{"formula": "IrLaBa₃O₆", "sg": "R3̄c", "case": "electron carriers", "xc": "r2SCAN with spin–orbit coupling", "thermopower at 900 K for a doping level of 1e+18 cm⁻³ [μV/K]": -684, "thermopower at 900 K for a doping level of 1e+19 cm⁻³ [μV/K]": -486, "thermopower at 900 K for a doping level of 1e+20 cm⁻³ [μV/K]": -289, "thermopower at 900 K for a doping level of 1e+21 cm⁻³ [μV/K]": -105}
{"formula": "Sc₂Ba₃O₆", "sg": "I4/mmm", "case": "electron carriers", "xc": "r2SCAN with spin–orbit coupling", "thermopower at 900 K for a doping level of 1e+18 cm⁻³ [μV/K]": -637, "thermopower at 900 K for a doping level of 1e+19 cm⁻³ [μV/K]": -439, "thermopower at 900 K for a doping level of 1e+20 cm⁻³ [μV/K]": -241, "thermopower at 900 K for a doping level of 1e+21 cm⁻³ [μV/K]": -61}
{"formula": "half-Heusler SnInLi", "case": "p-type conduction", "xc": "HSE06 with spin–orbit coupling", "thermopower at 900 K for a doping level of 1e+18 cm⁻³ [μV/K]": -47, "thermopower at 900 K for a doping level of 1e+19 cm⁻³ [μV/K]": -41, "thermopower at 900 K for a doping level of 1e+20 cm⁻³ [μV/K]": 24, "thermopower at 900 K for a doping level of 1e+21 cm⁻³ [μV/K]": 54}
{"formula": "Zn₂CdMg₂Te₅", "sg": "I4̄m2", "case": "electron carriers", "xc": "r2SCAN with spin–orbit coupling", "thermopower at 900 K for a doping level of 1e+18 cm⁻³ [μV/K]": -413, "thermopower at 900 K for a doping level of 1e+19 cm⁻³ [μV/K]": -226, "thermopower at 900 K for a doping level of 1e+20 cm⁻³ [μV/K]": -111}
{"formula": "Rb2SnI6", "sg": "Fm-3m", "case": "electrons", "xc": "r2SCAN with spin–orbit coupling", "remark": "The undoped crystal's own electrons and holes change the coefficient by 10 μV/K or more up to 10¹⁸ per cm³ at 300 K, up to 10¹⁹ at 600 K and up to 10¹⁹ at 900 K, and the second set's often at heavier doping and lower temperature too. Those values hang on the gap, and on giving electrons and holes the same relaxation time. r2SCAN usually makes a gap too narrow. HSE06 gives these bands a gap of 0.56 eV", "thermopower at 900 K for a doping level of 1e+18 cm⁻³ [μV/K]": -75, "thermopower at 900 K for a doping level of 1e+19 cm⁻³ [μV/K]": -93, "thermopower at 900 K for a doping level of 1e+20 cm⁻³ [μV/K]": -110}
{"formula": "SrCd2Sb2", "sg": "P-3m1", "case": "holes", "xc": "HSE06 with spin–orbit coupling", "thermopower at 900 K for a doping level of 1e+18 cm⁻³ [μV/K]": -52, "thermopower at 900 K for a doping level of 1e+19 cm⁻³ [μV/K]": 268, "thermopower at 900 K for a doping level of 1e+20 cm⁻³ [μV/K]": 168}
{"formula": "CdHg₂Te₂Se", "sg": "Cmc2₁", "case": "p-type conduction", "xc": "HSE06 with spin–orbit coupling", "thermopower at 900 K for a doping level of 1e+18 cm⁻³ [μV/K]": -124, "thermopower at 900 K for a doping level of 1e+19 cm⁻³ [μV/K]": 189, "thermopower at 900 K for a doping level of 1e+20 cm⁻³ [μV/K]": 225, "thermopower at 900 K for a doping level of 1e+21 cm⁻³ [μV/K]": 77}
{"formula": "hashemite (CrBaO₄)", "case": "electron carriers", "xc": "HSE06 with spin–orbit coupling", "remark": "The electrons are so heavy that they may hop rather than move in bands, which the calculation assumes", "thermopower at 900 K for a doping level of 1e+18 cm⁻³ [μV/K]": -877, "thermopower at 900 K for a doping level of 1e+19 cm⁻³ [μV/K]": -679, "thermopower at 900 K for a doping level of 1e+20 cm⁻³ [μV/K]": -480, "thermopower at 900 K for a doping level of 1e+21 cm⁻³ [μV/K]": -281}
{"formula": "Zn₂MgO₃", "sg": "Cc", "case": "electron carriers", "xc": "HSE06 with spin–orbit coupling", "thermopower at 900 K for a doping level of 1e+18 cm⁻³ [μV/K]": -482, "thermopower at 900 K for a doping level of 1e+19 cm⁻³ [μV/K]": -287, "thermopower at 900 K for a doping level of 1e+20 cm⁻³ [μV/K]": -118}
{"formula": "ordered Sr₀.₅Ca₀.₅P", "sg": "P6̄2m", "case": "p-type conduction", "xc": "r2SCAN with spin–orbit coupling", "remark": "The undoped crystal's own electrons and holes change the coefficient by 10 μV/K or more up to 10¹⁹ per cm³ at 900 K, and the second set's often at heavier doping and lower temperature too. Those values hang on the gap, and on giving electrons and holes the same relaxation time. r2SCAN usually makes a gap too narrow. HSE06 gives these bands a gap of 1.11 eV", "thermopower at 900 K for a doping level of 1e+18 cm⁻³ [μV/K]": 41, "thermopower at 900 K for a doping level of 1e+19 cm⁻³ [μV/K]": 398, "thermopower at 900 K for a doping level of 1e+20 cm⁻³ [μV/K]": 245, "thermopower at 900 K for a doping level of 1e+21 cm⁻³ [μV/K]": 87}
{"formula": "BiP₃O₉", "sg": "C222₁", "case": "electron carriers", "xc": "r2SCAN with spin–orbit coupling", "thermopower at 900 K for a doping level of 1e+18 cm⁻³ [μV/K]": -779, "thermopower at 900 K for a doping level of 1e+19 cm⁻³ [μV/K]": -580, "thermopower at 900 K for a doping level of 1e+20 cm⁻³ [μV/K]": -382, "thermopower at 900 K for a doping level of 1e+21 cm⁻³ [μV/K]": -183}
{"formula": "C₁₀H₁₆Li₄N₂O₁₀", "sg": "P1̄", "case": "p-type conduction", "xc": "r2SCAN with spin–orbit coupling", "remark": "The holes are so heavy that they may hop rather than move in bands, which the calculation assumes", "thermopower at 900 K for a doping level of 1e+18 cm⁻³ [μV/K]": 807, "thermopower at 900 K for a doping level of 1e+19 cm⁻³ [μV/K]": 609, "thermopower at 900 K for a doping level of 1e+20 cm⁻³ [μV/K]": 410, "thermopower at 900 K for a doping level of 1e+21 cm⁻³ [μV/K]": 209}